PW91 predicts that PdHg7 (Pmm2) (on the lattice of PdAg7) has a density of states within about 0.2 eV of the Fermi energy of 0.257 states/eV per atom. PBEsol gives rhombohedral InSc2Y2N5 (R3m) (biaxial ε∥ = +0.5%, (0001) plane) an ε⊥ (normal to the (0001) plane) of -0.270 %.